Simulation summary

Task: estimate the DFT (r2SCAN) result for Rh2SrLi2 (space group No. 139).
Answer: net magnetic moment μ 0.22 μB/atom

Task: estimate the r2SCAN+U result for Ti6MnTeO16 (space group No. 69).
Answer: volume 10.7 Å³/atom

Task: estimate the r2SCAN+rVV10 result for Ca2MgCu3As3 (space group P63/mmc).
Answer: volume 18.4 Å³/atom

Q: What does r2SCAN+rVV10 give for Cs2NaGdBr6 (space group Fm-3m)?
A: The formation energy per atom is -2.09 eV/atom.

Task: estimate the r2SCAN+rVV10 result for Rb5Te2Br (space group Imm2).
Answer: volume 52.4 Å³/atom

Q: What does r2SCAN+D4 give for GeAsS (space group No. 156)?
A: The formation energy per atom is -0.14 eV/atom.

Q: What does DFT (PBE) give for ZrK2Se3 (space group No. 12)?
A: The net magnetic moment μ is 0.00 μB/atom.

Task: estimate the DFT (r2SCAN) result for NbAu3 (space group Cmcm).
Answer: net magnetic moment μ 0.00 μB/atom

Q: What does DFT (r2SCAN) give for FeHfP (space group No. 62)?
A: The site magnetic moment (max.) is 2.13 Bohr magnetons, the μ_0M is 0.00 T, the magnitude of the spin polarisation of the Fermi-level density of states is 0.0 % and the magnetic energy difference ΔE = E_other − E_FM (lowest-energy other order) is -49 meV per magnetic atom.

Task: estimate the r2SCAN+U result for VMnNaO4 (space group No. 15).
Answer: formation energy per atom -2.27 eV/atom

Task: estimate the DFT (r2SCAN) result for BiSn7Pd4 (space group No. 215).
Answer: G 15 GPa and Young's modulus E 43 GPa

Task: estimate the r2SCAN+U fit to orders, mean field result for Rb2HgMnCl6 (space group Fm-3m) (transition: Néel).
Answer: mean-field Néel temperature T_N from energy mapping 42 K

Task: estimate the r2SCAN+rVV10 result for CrHg3Pb2O8 (space group No. 14).
Answer: formation energy per atom -1.17 eV/atom

When Cu2SrSiS4 (phase not stated) is measured, the density is 3.825 g/cm³ (X-ray density, trigonal).
Task: estimate the r2SCAN+rVV10 result for Cu2SrSiS4 (space group No. 121).
Answer: theoretical density 3.97 g/cm^3, formation energy with respect to competing phases 31 meV/atom and cohesive energy per atom 4.46 eV/atom

Q: What does hybrid DFT (HSE06) give for K2SnBr6 (potassium hexabromostannate) (space group No. 148)?
A: The theoretical band gap is 2.60 eV.

Q: What does hybrid DFT (HSE06) give for FeBa2O4 (space group No. 64)?
A: The E_g (HSE06) is 2.05 eV.

Task: estimate the hybrid DFT (HSE06) result for CsMgBr3 (cesium magnesium bromide) (space group No. 194).
Answer: theoretical minimum direct energy gap 5.30 eV, theoretical density 3.83 g/cm^3 and formation energy with respect to competing phases -23 meV/atom

Q: What does r2SCAN+rVV10 give for NbTl3Te4 (space group No. 217)?
A: The net magnetic moment μ is 0.00 μB/atom.

Q: What does DFT (r2SCAN) give for La3WN5 (space group P63mc)?
A: The volume is 16.5 Å³/atom.

Task: estimate the DFT (r2SCAN) result for Ti2Ba4O7 (space group No. 12) (remark: the magnetic order is undecided).
Answer: net magnetic moment μ 0.13 μB/atom

Q: What does DFT (r2SCAN) give for TlMnY (space group No. 189) (remark: the magnetic order is undecided)?
A: The site magnetic moment (max.) is 4.31 Bohr magnetons, the μ_0M is 0.26 T, the magnitude of the spin polarisation of the Fermi-level density of states is 30 % and the magnetic energy difference ΔE = E_other − E_FM (lowest-energy other order) is -145 meV per magnetic atom.

Task: estimate the r2SCAN+rVV10 result for AgH4BO4 (space group No. 5).
Answer: volume 8.0 Å³/atom

Task: estimate the hybrid DFT (HSE06) result for HfCaRbF7 (space group No. 63).
Answer: net magnetic moment μ 0.00 μB/atom

Q: What does DFT (PBE) give for Cr2KO4 (space group No. 11)?
A: The theoretical density is 3.62 g/cm^3, the formation energy with respect to competing phases is 7 meV/atom, the cohesive energy per atom is 5.04 eV/atom and the DOS at the Fermi level is 0.78 per eV per atom.